Simulation summary

According to DD-PBE0 on HSE06 geometries, B on Ge's site next to S on Ge's site in diamond-cubic Ge in Fd-3m (at the measured lattice, charge 0, spin 1/2, about Cs symmetry, nucleus: Ge with 3 Ge at 2.42 to 2.43 Å, with the most spin) (remark: the isotropic part lacks core polarization) has an isotropic hyperfine coupling A_iso of the ⁷³Ge nucleus of -141 MHz and a ⁷³Ge dipolar hyperfine constant T (A∥ = a_iso + 2T) of -19.3 MHz.